Q: What does HSE06 with spin-orbit coupling where it matters, at 300 K give for Ba3In2O6 [I4/mmm]?
A: The density-of-states mass of the electrons in HSE06 is 0.41 mₑ.